DFT results

monoclinic ZnCdCu4O6 (space group Cm) by GGA-PBE → mean distance from the Cu site to its 4 nearest neighbours 1.960 Å
monoclinic MgCdCu2O4 (space group Pm) by GGA-PBEsol → mean distance from the Cu site to its 4 nearest neighbours 1.955 Å
monoclinic Mg4CuBi2Sb3 (space group Pm) by GGA-PBE → mean distance from the Cu site to its 4 nearest neighbours 2.626 Å
CdCuO2 (space group P21/m) by PBE+D3(BJ) → mean distance from the Cu site to its 4 nearest neighbours 1.948 Å
monoclinic CuZn2O3 (space group Cm) by GGA-PBEsol → mean distance from the Cu site to its 4 nearest neighbours 1.956 Å
Cu2Cd3Sn3O8 (space group C2) by r2SCAN meta-GGA → mean distance from the Cu site to its 4 nearest neighbours 2.263 Å
tetragonal CuSnO2 (space group I4mm) by GGA-PBE (remark: doubtful) → mean distance from the Cu site to its 4 nearest neighbours 2.032 Å
monoclinic MgCu5O6 (space group Cm) by GGA-PBE → mean distance from the Cu site to its 4 nearest neighbours 1.969 Å
monoclinic CuGeO2 (space group Cm) by rev-vdW-DF2 → mean distance from the Cu site to its 4 nearest neighbours 2.100 Å
MgCd2Cu2HgO6 (space group Cm) by GGA-PBEsol → mean distance from the Cu site to its 4 nearest neighbours 1.963 Å